Computed values

r²SCAN run on Ag3FO [C2/m, No. 12] finished: nearest neighbours (Ag–O) = 2.17 Å, nearest neighbours (Ag–F) = 2.28 Å
r²SCAN run on FeHf6P2 [P-62m, No. 189] finished: nearest neighbours (Hf–Fe) = 2.53 Å, nearest neighbours (Hf–P) = 2.78 Å
r²SCAN run on Ag2AlZn3 [C2/m, No. 12] finished: nearest neighbours (Zn–Zn) = 2.51 Å, nearest neighbours (Zn–Al) = 2.57 Å, nearest neighbours (Ag–Al) = 2.62 Å, nearest neighbours (Ag–Ag) = 2.76 Å
r2SCAN+U+rVV10 run on MoI3 (molybdenum triiodide) [P6_3/mcm, No. 193] finished: nearest neighbours (Mo–I) = 2.83 Å
r2SCAN+rVV10 run on Cl4H2ScY [P-6m2, No. 187] finished: nearest neighbours (Sc–H) = 2.08 Å, nearest neighbours (Y–H) = 2.08 Å, nearest neighbours (Sc–Cl) = 2.66 Å, nearest neighbours (Y–Cl) = 2.75 Å
r²SCAN run on Ca2LaPt [Cmcm, No. 63] finished: nearest neighbours (La–Pt) = 2.84 Å, nearest neighbours (Ca–Pt) = 3.06 Å
r²SCAN run on NaSeO2Br [P21/m] finished: nearest neighbours (Se–O) = 1.63 Å, nearest neighbours (Na–O) = 2.44 Å, nearest neighbours (Na–Br) = 2.86 Å
r2SCAN+rVV10 run on Ba6Br3HPd2 [C2/m, No. 12] finished: nearest neighbours (Ba–H) = 3.04 Å, nearest neighbours (Ba–Pd) = 3.11 Å, nearest neighbours (Ba–Br) = 3.45 Å
r²SCAN run on CoLa2Rh [Amm2, No. 38] finished: nearest neighbours (Co–Rh) = 2.65 Å, nearest neighbours (La–Rh) = 2.94 Å, nearest neighbours (La–Co) = 2.98 Å
r²SCAN run on TmMo6Se8 [R-3] finished: nearest neighbours (Mo–Se) = 2.52 Å, nearest neighbours (Tm–Se) = 2.76 Å
r²SCAN run on K3NaO6Se2 [P-3m1, No. 164] finished: nearest neighbours (Se–O) = 1.69 Å, nearest neighbours (Na–O) = 2.40 Å, nearest neighbours (K–O) = 2.73 Å
r²SCAN run on CaPd2Al10 [Cmcm] finished: nearest neighbours (Pd–Al) = 2.59 Å, nearest neighbours (Al–Al) = 2.62 Å, nearest neighbours (Ca–Al) = 3.21 Å
r²SCAN run on P3Sc2Zr [Pnma, No. 62] finished: nearest neighbours (Sc–P) = 2.64 Å, nearest neighbours (Zr–P) = 2.64 Å
r²SCAN run on Ba2O6PtPu [C2/m, No. 12] finished: nearest neighbours (Pu–O) = 1.93 Å, nearest neighbours (Pt–O) = 2.01 Å, nearest neighbours (Ba–O) = 2.66 Å
r²SCAN run on InLi2S4Sb [P2/m, No. 10] finished: nearest neighbours (In–S) = 2.65 Å, nearest neighbours (Li–S) = 2.66 Å, nearest neighbours (Sb–S) = 2.73 Å
r²SCAN run on AgBiO5Se [C2/c, No. 15] finished: nearest neighbours (Se–O) = 1.65 Å, nearest neighbours (Ag–O) = 2.13 Å, nearest neighbours (Bi–O) = 2.22 Å